First-principles data

PBE run on Mo2Sn2S7Se (P3m1) finished: calculated energy gap = 0.00 eV
PW91 run on Ta2Br (C2/m) finished: density of states within about 0.2 eV of the Fermi energy = 0.759 states/eV per atom, average vF = 3.791 10⁵ m/s
PBEsol run on SrSnHf2O6 (P4/mmm), external pressure of 2 GPa finished: cell volume per atom = 13.8 Å^3/atom
GFN1-xTB (tight binding) run on GeSi5N8 (I-4), under biaxial strain of +3% in the (001) plane, other dimensions fixed finished: electron effective mass m* = 0.88 mₑ